B3 AlAs, pair made of Si replacing Al and Te replacing As, energetically preferred configuration in each charge state by DD-r2SCAN (remark: not checked against measurements) → relaxation volume ΔV_rel of the 0 charge state 8.0 Å^3, dE_f/dε for biaxial strain in the (001) plane, tension positive, q = 0 -41 meV/%, dE_f/dε for uniaxial stress ∥ [110] (ε > 0 in tension, q = 0, min. over orientations) -37 meV/%, strain sensitivity of the defect formation energy under [110] uniaxial tensile stress, signed maximum over orientations (q = 0) -3 meV/%
an adatom of O on free-standing monolayer h-BN by HSE (remark: the carrier is lower when delocalised; such values missed their lab check) → (0/+1) thermodynamic transition level above the valence band edge -1.43 eV, absolute (+1/0) transition level (vacuum level = 0) -7.99 eV